DFT results

Formula & Space group & System & Method & Result & expt. \\
\hline
ZrVN$_{2}$ & P4/mmm, no. 123 & - & MACE-MPA-0 (machine-learned potential) & Hill shear modulus 100.7 GPa; E$_{Hill}$ 263.6 GPa; elastic tensor component C$_{11}$ 364.9 GPa; elastic tensor component C$_{12}$ 171.3 GPa; elastic tensor component C$_{13}$ 144.3 GPa; elastic tensor component C$_{33}$ 421.0 GPa & - \\
vacancy-ordered double perovskite Rb$_{2}$ZrCl$_{6}$ & Fm-3m, no. 225 & - & DFT (r2SCAN) & Hill shear modulus 7.87 GPa; E$_{Hill}$ 20.00 GPa; elastic tensor component C$_{11}$ 22.28 GPa; elastic tensor component C$_{12}$ 10.69 GPa; elastic tensor component C$_{44}$ 9.66 GPa & - \\
Nb & - & - & GFN1-xTB (tight binding) & Hill shear modulus 35.95 GPa; E$_{Hill}$ 96.21 GPa; elastic tensor component C$_{11}$ 140.8 GPa; elastic tensor component C$_{12}$ 78.08 GPa; elastic tensor component C$_{44}$ 39.40 GPa; Poisson's ratio ν$_{H}$ in the Hill approximation 0.338 & shear modulus = 39 GPa (bcc), Young's modulus = 104.9 GPa (bcc, polycrystal, 298 K), C11 = 242 GPa (bcc), C12 = 135 GPa (bcc), C44 = 28.4 GPa (bcc), Poisson's ratio = 0.38 \\
Rb$_{2}$NaYF$_{6}$ & Fm-3m, no. 225 & on the lattice of Cs2NaYF6 & DFT-PBE & Hill shear modulus 14.63 GPa; E$_{Hill}$ 36.27 GPa; elastic tensor component C$_{11}$ 41.23 GPa; elastic tensor component C$_{12}$ 14.22 GPa; elastic tensor component C$_{44}$ 15.43 GPa & - \\
Hg$_{4}$SeS$_{3}$ & P-43m, no. 215 & - & Stillinger-Weber (force field) & Hill shear modulus 22.68 GPa; E$_{Hill}$ 60.81 GPa; elastic tensor component C$_{11}$ 86.38 GPa; elastic tensor component C$_{12}$ 52.39 GPa; elastic tensor component C$_{44}$ 27.50 GPa; Poisson's ratio ν$_{H}$ in the Hill approximation 0.341 & - \\
Ga$_{4}$AsSb$_{3}$ & P-43m, no. 215 & on the lattice of Ga4PSb3 & PET-MAD-S 1.6 (machine-learned potential) & Hill shear modulus 32.51 GPa; E$_{Hill}$ 82.61 GPa; elastic tensor component C$_{11}$ 88.82 GPa; elastic tensor component C$_{12}$ 45.55 GPa; elastic tensor component C$_{44}$ 42.72 GPa & - \\
zinc-blende AlP & F-43m, no. 216 & - & GFN1-xTB (tight binding) & Hill shear modulus 37.89 GPa; E$_{Hill}$ 96.13 GPa; elastic tensor component C$_{11}$ 102.5 GPa; elastic tensor component C$_{12}$ 52.64 GPa; elastic tensor component C$_{44}$ 50.14 GPa; Poisson's ratio ν$_{H}$ in the Hill approximation 0.269 & - \\
Ta$_{3}$Se$_{4}$ & C2/m, no. 12 & - & PET-OMat-S (machine-learned potential) & Hill shear modulus 52.29 GPa; E$_{Hill}$ 133.6 GPa & - \\
IrCu$_{2}$Al & R3m, no. 160 & - & PET-OMat-S (machine-learned potential) & Hill shear modulus 35.21 GPa; E$_{Hill}$ 99.06 GPa; elastic tensor component C$_{11}$ 282.0 GPa; elastic tensor component C$_{12}$ 140.3 GPa; elastic tensor component C$_{13}$ 113.4 GPa; elastic tensor component C$_{33}$ 293.5 GPa & - \\
Ta$_{2}$HfC$_{3}$ & I4/mmm, no. 139 & - & PET-OMat-S (machine-learned potential) & Hill shear modulus 188.7 GPa; E$_{Hill}$ 463.2 GPa; elastic tensor component C$_{11}$ 522.5 GPa; elastic tensor component C$_{12}$ 206.5 GPa; elastic tensor component C$_{13}$ 117.3 GPa; elastic tensor component C$_{33}$ 617.7 GPa & - \\
Sc$_{4}$HgPb & P-6m2, no. 187 & - & SevenNet-0 (machine-learned potential) & Hill shear modulus 10.54 GPa; E$_{Hill}$ 30.09 GPa; elastic tensor component C$_{11}$ 88.98 GPa; elastic tensor component C$_{12}$ 77.23 GPa; elastic tensor component C$_{13}$ 45.97 GPa; elastic tensor component C$_{33}$ 108.4 GPa & - \\
hexagonal close-packed Pd & - & - & MEAM (force field) & Hill shear modulus 52.82 GPa; E$_{Hill}$ 145.3 GPa; elastic tensor component C$_{11}$ 283.4 GPa; elastic tensor component C$_{12}$ 169.7 GPa; elastic tensor component C$_{13}$ 139.8 GPa; elastic tensor component C$_{33}$ 287.4 GPa & Pd (Fm-3m): shear modulus = 44.1 GPa (polycrystal, 293 K), Young's modulus = 117 GPa (99.5% purity) \\